First-principles data

amorphous In-Ga oxide (In:Ga = 2:1), In atom (neighbours O at 2.06, 2.08, 2.11, 2.15 and 2.44 Å; nearest metal In at 3.26 Å; 5.48 Å from the defect) at an O vacancy holding one H (charge 0; as H on metal; the missing O was bonded to 2 In and 1 Ga; nearest metals Ga at 1.9 Å, In at 2.2 Å, In at 2.3 Å, In at 3.4 Å and In at 3.5 Å)
functional: r²SCAN
remark: a learned potential made the glass; this form is never the stable one in HSE06
l = 0 component of the spin population in the atom's PAW augmentation sphere: 0.002 electrons
n_p↑ − n_p↓ within the atomic PAW sphere: 0.000 electrons
l = 2 spin population in the atom's PAW augmentation sphere: 0.000 electrons